DFT results

crystal; symmetry; theory; net moment [μB/atom]
Eu2LiSi3; C2/m, #12; r²SCAN; 0.00